Calculated properties

HSE12s gives the (001) surface plane of ScPdIn₂ (Cmcm, No. 63) (3.6 Å film) (remark: doubtful: it includes the strain energy of another functional's geometry) a surface formation energy of 1.37 J m⁻².
r2SCAN+SOC gives the (101̄0) surface plane of BaIrRh₂In₄ (R3̄m, No. 166) (5.2 Å film) (remark: doubtful: it includes the strain energy of another functional's geometry) a surface formation energy of 1.00 J m⁻².